Simulation summary

In substituting for Sn (site 1 of 3) in Ir5Sn7 [I4mm] (1 in 21) was studied in rev-vdW-DF2, where its density of states N(E) averaged over approximately E_F ± 0.4 eV equals 0.404 states/eV per atom.
Within r2SCAN+SOC, a substitutional boron impurity at the carbon site (next to 4 Si) in Ta2TiSi2C5 [No. 156] (site fraction 1/15) is found to have a density of states N(E) averaged over approximately E_F ± 0.4 eV of 0.247 states/eV per atom.
A substitutional aluminum impurity at the germanium site in skutterudite SrPt4Ge12 (site fraction 1/24) was studied in r2SCAN+SOC, where its density of states N(E) averaged over approximately E_F ± 0.4 eV equals 0.458 states/eV per atom.
A neutral zinc vacancy defect (10-fold site) in SrAg9Zn3 [No. 12] (supercell of 26 atoms) was studied in PBEsol (remark: doubtful: it relaxed to a cell whose proportions differ from the given one's by over 8%), where its density of states N(E) averaged over approximately E_F ± 0.4 eV equals 0.331 states/eV per atom.